crystal  symmetry  method  hyperbolic bandwidth [eV]  mean ε2 over 800–2500 nm (interband only, no Drude term)
Ni₂GeTe  No. 59  r²SCAN  0.00  52
NiPd3Zn4  I4/mmm  r²SCAN  0.00  16
Y2IrAuIn4  Amm2  r²SCAN  0.00  28
Ca2Rh4InGe3  P-4m2  r²SCAN  0.00  41
La2AgIn7  P4mm  r²SCAN  0.00  51
Y₂Pd₂Pt₄Si  No. 139  r²SCAN  0.00  30
CaMg₂Zn₂Ga₂  No. 166  r²SCAN  0.00  19
Sr₄RhCu₃  No. 25  r²SCAN  0.00  24
Ti6PtTe2  P-62m  r²SCAN  0.00  45
Sr2Pt3AgSi4  P-4m2  r²SCAN  0.00  40
CaHf₂Rh₃  No. 123  r²SCAN  0.00  33
Mg6Ga5Bi  Cmmm  r²SCAN  0.00  37